At the WC level, a neutral native Pd interstitial in PdAu6 intermetallic in No. 123 (28 atoms/cell) shows a density of states within about 0.4 eV of the Fermi energy of 0.307 states/eV per atom.
According to r²SCAN, BaGaAlTe4 (barium gallium aluminum telluride) in No. 125 has an atomic volume of 35.8 Å3/atom.